crystal  case  functional  remark  result
hydroxylated α-cristobalite SiO2(101) (single silanols, 4.9 OH/nm²)  band of the O-H stretch of weakly hydrogen-bonded OH bonded to Si (the lower in wavenumber of 2 such; 2 modes per cell) at the reacting site before the step O-H* + SiPh(OMe)3 → O-SiPh(OMe)2* + MeOH, A_cell = 1.6 nm²  GGA-PBEsol  such values missed their lab check in r2SCAN+rVV10  ω_harm (intensity-weighted mean) 3492 1/cm
(2×1) reconstruction of clean Si(001)  band of the antisymmetric Si-C stretch of C bonded to four Si (the higher in wavenumber of 2 such; one mode per cell) at the reacting site after the step Si2H6(g) → Si2H5* + H* (at the two atoms of one dimer (bare Si and bare C)), A_cell = 2.4 nm²  GGA-PBEsol  the product may have lower forms; less sure, as it couples to atoms that were held  harm. freq. 610 1/cm
hydroxyl-terminated monoclinic HfO2(-111) with 2.3 terminal and 2.3 bridged OH per nm²  band of the antisymmetric C-H stretch of CH3 bonded to C (3 modes per cell) at the reacting site after the step O-H* + GaEt3 → O-GaEt2* + C2H6, A_cell = 1.3 nm²  GGA-PBEsol  such values missed their lab check in r2SCAN+rVV10; the product may have lower forms  ω_harm (intensity-weighted mean) 3004 1/cm